1. AuAsTe4 (C2/m), (010)-oriented surface, 6.3 Å thick film: HSE06 (remark: doubtful: this k-mesh is coarse for a metal) CBM depth below vacuum 4.93 eV
2. Rb4OBr2 (I4/mmm), (100)-oriented surface, 10.8 Å thick film: PBEsol+D3 CBM depth below vacuum 1.06 eV